Computed values

Li3AuSe2 (space group Ibam) by r2SCAN meta-GGA => field gradient Vzz (Au) -45.1 ×10²¹ V/m², field gradient's asymmetry (Au) 0.31, quadrupole coupling size (Au) 597 MHz, highest NQR line (Au) 303 MHz
AgScP2O7 (space group C2), at 300 K by r2SCAN meta-GGA => lattice thermal conductivity (b) 1.7 W/(m K), lattice thermal conductivity (c) 2.9 W/(m K)